Simulation summary

Crystal; System; Theory; Spin magnetic moment within the atom-centered spheres of the NH2 at 8 fs into the trajectory [Bohr magnetons]; Spin magnetic moment within the atom-centered spheres of the NH2 at 16.95 fs into the trajectory [Bohr magnetons]; Spin magnetic moment within the atom-centered spheres of the NH2 at 30.45 fs into the trajectory [Bohr magnetons]; Spin magnetic moment within the atom-centered spheres of the NH2 at 48.45 fs into the trajectory [Bohr magnetons]; Spin magnetic moment within the atom-centered spheres of the NH2 at 70.95 fs into the trajectory [Bohr magnetons]
(100) surface of TiN, initially bare, with 5.6 hydrogen atoms added per square nanometer; recoil ejection of NH2 from the surface, kick along the outward normal to the group NH2 as a whole, which has 2 N-Ti bonds to the surface and whose N lies 0.71 Å below the highest atom, 0.71 nm² cell at 0 K, one trajectory after a recoil of 4.055 eV; r2SCAN molecular dynamics; 0.00; 0.00; 0.00; 0.44; 0.52